Computed values

According to rigid-ion Morse (force field), MnNiTi2O6 (space group #146) (under +3.38% shear between [11-20] and [0001]) has a strain energy per atom of 2.087 meV atom⁻¹ and a shear stress of 1.828 GPa.
According to MACE-MPA-0 (machine-learned potential), NbNiAl2 (space group #119) (uniaxial [100] strain of +1%) has a strain energy per atom of 0.048 meV atom⁻¹ and an axial stress under uniaxial loading (tensile positive) of 0.112 GPa.
According to r2SCAN+D3(BJ)-ATM, In3GaPSb3 (space group #25) (+0.75% (001) biaxial strain) has a strain energy per atom of 0.807 meV atom⁻¹ and a mean in-plane stress (negative in compression) of 0.556 GPa.
According to PET-OMat-S (machine-learned potential), niobium dioxide (NbO2) (space group #141) (+3% (001) biaxial strain) has a strain energy per atom of 38.47 meV atom⁻¹ and a mean in-plane stress (negative in compression) of 15.24 GPa.